Computed values

Formula  Space group  Case  Theory  Remark  Result
(001) Sr16Ru15O48 surface  P-1  -  DFT-r2SCAN  on the SrO side of (001), nearest to O and Sr  barrier to splitting adsorbed H2 in r2SCAN 0.15 eV; barrier to splitting gaseous H2 in r2SCAN 0.05 eV; transition-state energy for splitting H2 in r2SCAN 0.05 eV
WNi2  Immm  (110) surface  DFT-r2SCAN  on (110), next to W  barrier to splitting adsorbed H2 in r2SCAN 0.09 eV; transition-state energy for splitting H2 in r2SCAN -0.36 eV
(10-17) Hf2Ta2C3 surface  R-3m  -  DFT-r2SCAN  on (10−17), next to Ta  barrier to splitting adsorbed H2 in r2SCAN 0.03 eV; transition-state energy for splitting H2 in r2SCAN -0.21 eV; energy of H2's fragments side by side in r2SCAN -2.69 eV
(001) YCo2Ge2 surface  I4/mmm  -  DFT-r2SCAN  on the Y side of (001), next to Ge and Y  barrier to splitting adsorbed H2 in r2SCAN 0.47 eV; barrier to splitting gaseous H2 in r2SCAN 0.33 eV; transition-state energy for splitting H2 in r2SCAN 0.33 eV
Zr5Sb3N  P63/mcm  (11-22) surface  DFT-r2SCAN  on (11−22), next to Zr  barrier to splitting adsorbed H2 in r2SCAN 0.17 eV; energy of H2's fragments side by side in r2SCAN -1.25 eV; transition-state energy for splitting H2 in r2SCAN -0.28 eV
SnMo5O8  P21/c  (011) surface  DFT-r2SCAN  on (011), next to Mo and O  barrier to splitting adsorbed H2 in r2SCAN 0.41 eV; barrier to splitting gaseous H2 in r2SCAN 0.186 eV; energy of H2's fragments side by side in r2SCAN -0.62 eV; transition-state energy for splitting H2 in r2SCAN 0.19 eV
calcium orthostannate (Ca2SnO4)  P4122  (210) slab  DFT-r2SCAN  on (210), nearest to Ca and O  barrier to splitting adsorbed H2 in r2SCAN 0.20 eV; barrier to splitting gaseous H2 in r2SCAN 0.054 eV; transition-state energy for splitting H2 in r2SCAN 0.05 eV
(10-1) Ni5O6 surface  C2/m  -  DFT-r2SCAN  on (10−1), next to Ni and O  barrier to splitting adsorbed H2 in r2SCAN 0.81 eV; barrier to splitting gaseous H2 in r2SCAN 0.596 eV; energy of H2's fragments side by side in r2SCAN 0.00 eV; transition-state energy for splitting H2 in r2SCAN 0.60 eV
(10-10) YMgAl surface  P-62m  -  DFT-r2SCAN  on the YMgAl side of (10−10), next to Al and Y  barrier to splitting adsorbed H2 in r2SCAN 0.05 eV; transition-state energy for splitting H2 in r2SCAN -0.28 eV
MgZnS2  P-4m2  (112) surface  DFT-r2SCAN  on (112), next to S and Zn  barrier to splitting adsorbed H2 in r2SCAN 1.29 eV; barrier to splitting gaseous H2 in r2SCAN 1.137 eV; energy of H2's fragments side by side in r2SCAN 0.84 eV; transition-state energy for splitting H2 in r2SCAN 1.14 eV
(101) YNiGe surface  Pnma  -  DFT-r2SCAN  on (101), next to Ni and Y  barrier to splitting adsorbed H2 in r2SCAN 0.06 eV; energy of H2's fragments side by side in r2SCAN -1.13 eV; transition-state energy for splitting H2 in r2SCAN -0.11 eV
TlAc4Te3  I4/mmm  (001) surface  DFT-r2SCAN  on the TlAc2Te side of (001), next to Ac and Tl  barrier to splitting adsorbed H2 in r2SCAN 0.69 eV; barrier to splitting gaseous H2 in r2SCAN 0.537 eV; energy of H2's fragments side by side in r2SCAN -0.32 eV; transition-state energy for splitting H2 in r2SCAN 0.54 eV